Crystal	Symmetry	Case	Theory	Remark	Result
orthorhombic AuCuSb	Pmm2, #25	(010) surface plane, t<sub>film</sub> = 10.5 Å	PBEsol	-	work function Φ 4.81 eV
orthorhombic FeB	Pnma, #62	(001) surface plane, t<sub>film</sub> = 9.9 Å	r2SCAN	doubtful: it includes the strain energy of another functional's geometry	surface energy σ 2.42 J/m^2